{"formula": "monoclinic Sr₂LaInSe₄", "sg": "P2/m", "xc": "r2SCAN+rVV10", "volume [Å3/atom]": 30.4}
{"formula": "trigonal CaFeTeO₆", "sg": "P3̄1c", "xc": "r2SCAN+U", "volume [Å3/atom]": 12.7}